{"compound": "amorphous SiO2 with 4.1 OH per nm²", "system": "band of the umbrella of CH3 bonded to C (mixed with the wag of CH2 bonded to C and O; 2 modes per cell) at the reacting site after the step O-H* + SiMe3(OEt) → O-SiMe2(OEt)* + CH4, 1.5 nm² cell", "method": "rev-vdW-DF2", "remark": "not checked against measurements; one small patch, and a learned potential made the glass; the product may have lower forms", "infrared intensity (per cell, field normal to the surface) [km/mol]": 1.2}